Computed values

hybrid DFT (HSE06) predicts that a free-standing 2D crystal of W2S3Se (+4% uniaxial strain along the shortest lattice vector, other dimensions fixed) (remark: doubtful) has an ionization energy of 5.69 eV.
DFT (LDA) predicts that a free-standing 2D crystal of ZrSSe has an ionization energy of 5.96 eV.
rSCAN gives a free-standing 2D crystal of Mo2Se2STe (remark: doubtful) an ionization energy of 5.14 eV.
PBE+SOC gives a free-standing 2D crystal of WSSe (remark: doubtful) an ionization energy of 5.55 eV.
DFT (r2SCAN) gives a sheet of ZrPtSe2Te2 (+1.5% biaxial strain in its plane) (remark: doubtful) an ionization energy of 5.15 eV.
LAK predicts that a free-standing 2D crystal of GeS (remark: doubtful: it relaxed to a cell whose proportions differ from the given one's by over 8%) has an ionization energy of 5.37 eV.
rSCAN gives a sheet of Bi2Te3 an ionization energy of 5.68 eV.
HSE06@PBE gives a free-standing 2D crystal of WMoO6 (in-plane ε_xx = ε_yy = +3%) (remark: doubtful) an ionization energy of 10.11 eV.